Simulation summary

Task: estimate the hybrid DFT (HSE06) result for GaIrLi2 in F-43m, #216 (r2SCAN-relaxed structure).
Answer: ballistic conductance per unit area across the (001) plane 0.763 ×10¹⁵ S/m², ballistic conductance per unit area across the (110) plane 0.735 ×10¹⁵ S/m² and ballistic conductance per unit area across the (111) plane 0.729 ×10¹⁵ S/m²

Q: What does r2SCAN + Kubo-Greenwood on PBEsol geometries give for oxygen atoms inserted at random interstitial positions in tantalum metal in Im-3m, #229 (mean over directions with stationary atoms, 6.0 defects for every 100 sites of the host lattice) (remark: not checked against measurements)?
A: The residual electrical resistivity is 29.8 micro-ohm cm and the ratio of residual resistivity ρ0 to defect content is 5.0 μΩ cm per % of sites.

Q: What does r2SCAN+rVV10 on r2SCAN geometries give for one impact of a neutral 14.3 eV Xe atom on bare Pt(111) (incident at 45° from the normal, on a line that passes 0.94 Å from Pt at the top and 1.90 Å from Pt at the top, slab at 0 K, at the moment of the greatest force on the projectile) (remark: not checked against measurements; one trajectory, not a mean)?
A: The E_pot relative to the resting slab plus the isolated projectile is 4.75 eV.

Q: What does PBE0-D3(BJ)//ωB97X-D3(BJ) give for the O-atom transfer RhCl(CO)2(g) + N2O(g) → RhOCl(CO)2(g) + N2(g) (remark: the same calculation in ωB97M-V missed its lab check on activation energies)?
A: The enthalpy of activation at 298 K (singlet pathway, from separated reactants) is 131.8 kJ mol⁻¹.

Task: estimate the ωB97M-V/C-PCM//B3LYP-D4 with no outer waters result for Zr(OH)4(H2O)2 + C2H5NO2 = Zr(C2H4NO2)(OH)3(H2O) + 2 H2O (aqueous) (ligand, in any protonation state: acetohydroxamate) (remark: not checked against measurements, and ωB97M-V/SMD's mean absolute error on binding constants is 8.1 log units).
Answer: log10(Keq) at T = 25 °C 9.3

Task: estimate the rev-vdW-DF2 result for SH-for-Se substitution in a suspended 2H-MoSe2 monolayer (remark: a lower bound, as the guest's own compounds aren't counted; not checked against measurements).
Answer: formation energy when neutral (Mo-rich, with S from α-S and H from H2 gas) -0.02 eV and formation energy when neutral (Se-rich, with S from α-S and H from H2 gas) 0.90 eV

Q: What does r2SCAN + spin-orbit coupling + Boltzmann transport with a constant mean free path give for Al3Pd5 in Pbam, #55 (r²SCAN meta-GGA geometry, axes labelled b, a, c from longest to shortest) (remark: not checked against measurements)?
A: The three-axis average of the transverse orbital MR at a field-mean free path product of 100 T nm is 3.1 %, the three-axis average of the transverse orbital MR at a field-mean free path product of 1000 T nm is 62 %, the longitudinal orbital magnetoresistance Δρ/ρ at Bℓ = 100 T nm, averaged over three axes is 1.5 % and the longitudinal orbital magnetoresistance Δρ/ρ at Bℓ = 1000 T nm, averaged over three axes is 22 %.

Task: estimate the ωB97M-V/SMD//B3LYP-D4 result for the aqueous cleavage of the Si-O bond of Si(OH)3-OSO2OH (a cluster model of SiO2 in sulfuric acid) by acid hydrolysis with H3O⁺ (associative attack at 1 molar etchant, with 3 more water molecules included explicitly) (remark: this method missed its lab check; probably too high, as the hydronium must stay beside the bond).
Answer: ΔG(separated reactants → reactant complex) at 25 °C 5.5 kJ mol⁻¹, Gibbs energy of activation Δ‡G for TS1 measured from the isolated reactants (formation of the Si-O bond, 25 °C) 32.9 kJ mol⁻¹, ΔG(INT) vs. separated reactants (adduct, 25 °C) 32.6 kJ mol⁻¹, ΔG_TS2 (Si-O breaking + H transfer, T = 25 °C, relative to the free reactants) 32.7 kJ mol⁻¹ and ΔG of the product complex vs. separated reactants (25 °C) 1.2 kJ mol⁻¹

Task: estimate the rev-vdW-DF2 result for the Ir(CH2CHCH2)(CO)3 + O → Ir(CH2CCH2)(CO)3 + OH reaction with all species adsorbed on Ir(111) (remark: this method missed its lab check; a bond is so stretched that an adsorbate may be little more than its pieces; a ligand is bound by another atom than usual; the barrier may be far too high, as the path may not begin at the reactant's lowest pose).
Answer: activation barrier with respect to the separately adsorbed reactants 1.49 eV

Q: What does hybrid DFT (HSE06) give for the F(C)-N(C) complex in 4H-silicon carbide (ground-state structure at each charge state q) (remark: the pair may not be bound; not checked against measurements)?
A: The hydrostatic strain-induced shift in formation energy for charge state q = +2 at ΔV/V = -1.5%, with EF at the valence band maximum is 33 meV, the hydrostatic strain-induced shift in formation energy for charge state q = +2 at ΔV/V = +1.5%, with EF at the valence band maximum is -36 meV, the ΔE_form (-2% biaxial strain, (001) plane, q = +2, EF at VBM) is 40 meV, the ΔE_form (+2% biaxial strain, (001) plane, q = +2, EF at VBM) is 139 meV, the formation enthalpy change of the defect in charge state +2 with uniaxial loading along [100] to -1% strain, preferred orientation, Fermi energy at the valence-band edge is -5 meV and the formation enthalpy change of the defect in charge state +2 with uniaxial loading along [100] to +1% strain, preferred orientation, Fermi energy at the valence-band edge is 3 meV.

Task: estimate the hybrid DFT (HSE06) result for F on O's site next to a vacancy of O in α-Al2O3 in R-3c (charge 0, spin 1/2, about C1 symmetry, nucleus: F with 3 Al at 1.77 to 2.07 Å, part of the defect, 2.53 Å from the atom with the most spin) (remark: in a test radical the isotropic part was over 25% off the all-electron value).
Answer: ¹⁹F hyperfine A-tensor eigenvalue with the smallest absolute value 1073 MHz, principal value of A(¹⁹F) with the second-largest magnitude 1078 MHz, ¹⁹F principal hyperfine coupling constant (largest in magnitude) 1305 MHz and core-electron contribution A1c to the ¹⁹F Fermi contact term -29.8 MHz

Q: What does r2SCAN + spin-orbit coupling + Boltzmann transport with a constant relaxation time give for NbSiAs in P4/nmm, #129 (r2SCAN-relaxed structure) (remark: the same calculation in r2SCAN missed its lab check on Hall coefficients for a constant mean free path; the mean Hall coefficient's sign depends on the scattering that is assumed)?
A: The 295 K ordinary Hall coeff. (low field, B along a, − for electrons, + for holes) is -13.7 ×10⁻¹⁰ m³/C, the low-field ordinary Hall coefficient RH at 295 K for B ∥ c is -27.9 ×10⁻¹⁰ m³/C and the ordinary Hall effect (OHE) coefficient averaged over orientations at 295 K (weak field, negative for electrons) is -18.4 ×10⁻¹⁰ m³/C.